Simulation summary

IrPSb (P2_1/c) by HSE => a-axis lattice constant 6.201 Å, lattice constant b 6.162 Å, lattice parameter c 6.230 Å, ρ_calc 10.42 g/cm³, mean NN distance 2.410 Å, conventional unit-cell parameter β 112.6 degrees
Hf2N6NbZr3 (P4mm) by DFT-LDA (remark: doubtful: it includes the strain energy of another functional's geometry) => ΔHf -2.03 eV per atom
SrRhPdP2 (I-4m2) by MACE-MPA-0 (machine-learned potential) => lowest q = 0 optical phonon frequency ν_opt (minus sign if imaginary) 67.65 cm^-1
Ge3Sn2 (Cm), neutral missing Ge atom (v(Ge)) (next to 3 Ge and 1 Sn), 30-atom simulation cell, Sn-rich chemical potentials by r²SCAN (remark: doubtful: it includes the strain energy of another functional's geometry) => formation energy 1.29 eV
C2N5Ti4V3 (P-1), neutral missing vanadium atom (Va(V)) (next to 2 C and 4 N), supercell size: 28 atoms, reference: pure elements by HSE (remark: doubtful: it includes the strain energy of another functional's geometry) => formation energy 2.55 eV
InLiO6Si2 clinopyroxene, Pb replacing In (Pb(In)), 1 of 4 replaced by HSE => calculated maximum gap around the Fermi energy 2.703 eV, calculated E_LUMO − E_HOMO 1.198 eV, net μ_spin per cell 1 μB, largest atomic spin magnetic moment 0.321 μB
AsSe2, neutral missing As atom (v(As)) in a sheet, 30-atom simulation cell, Se-rich chemical potentials by MACE-MPA-0 (machine-learned potential) => formation energy 0.52 eV
(110)-oriented N5ScZr4 surface (I4/m), t_film = 10.1 Å by GGA-PBEsol => γ_surf 2.46 J m⁻²
BGe2Ru2Sr (P4/mmm), neutral missing Sr atom (v(Sr)), supercell of 24 atoms by PBEsol+DMFT => maximum long-time d-shell magnetic moment in the paramagnetic phase 0.032 μB, max. instantaneous d moment 1.436 μB
Nb5S2 (I4/mmm), neutral missing Nb atom (v(Nb)) (4-fold site), 35-atom simulation cell, Nb-rich chemical potentials by MACE-MPA-0 (machine-learned potential) => formation energy 1.46 eV
Pd4Sn7Sr3 (P-1), Au replacing Pd (Au(Pd)) (5-fold site), 1 of 8 replaced by BEEF-vdW (remark: doubtful: it includes the strain energy of another functional's geometry) => substitution energy E_sub 0.43 eV
tetragonal SFRO, Ba replacing Sr (Ba(Sr)), 1 of 6 replaced by r²SCAN (remark: doubtful) => DOS within ~0.4 eV of EF 0.221 states/eV per atom, spin polarization ratio near the Fermi energy -99.46 %, net μ_spin per cell 9 μB, largest atomic spin magnetic moment 3.847 μB
WMoGeSi3 (P4mm) by GGA-PBEsol => DOS within ~0.4 eV of EF 0.157 states/eV per atom
CoHfMoTi (F-43m), neutral antisite Hf on the Co sublattice (Hf(Co)), supercell size: 32 atoms, reference: pure elements by PET-OMat-S (machine-learned potential) => formation energy 1.37 eV
KRhSe2 (C2/m) by PET-OMat-S (machine-learned potential) => volume 23.7 Å3/atom
AlGaMgSe2Te2 (C2) by HSE => average bond length from Te to its 3 closest atoms 2.675 Å
Y7Ni2Te2 (Imm2) by r²SCAN => ΔHf -0.76 eV per atom
(11-20)-oriented Co4Cu3 surface (R-3m), t_film = 3.7 Å by PET-OMat-S (machine-learned potential) => γ_surf 2.16 J m⁻²
La4Ni3Sb8 (Fmm2), neutral missing Ni atom (v(Ni)) (site 1 of 2), supercell of 30 atoms by BEEF-vdW => DOS within ~0.4 eV of EF 0.610 states/eV per atom
Cl2N3S2V (P-1) by optB88-vdW => calculated band gap 0.66 eV
Ni2O7PV (Cm), neutral missing Ni atom (Va(Ni)), supercell size: 33 atoms, reference: pure elements by GGA-PBEsol => formation energy 1.19 eV
CCl4Lu4Si (P2/m) by SevenNet-l3i5+D3(BJ) (machine-learned potential) => ΔHf -1.63 eV per atom
BiMg5, film, in (10-10) orientation,, thickness ≈ 8 Å, indexed as {11-20} in the underlying hexagonal cell, In substituted for the outermost Mg by HSE (remark: doubtful) => DOS within ~0.2 eV of EF 0.302 states/eV per atom
(110)-oriented AsNi5 surface (C2/m), t_film = 12.2 Å by DFT-LDA => vacuum work function 5.26 eV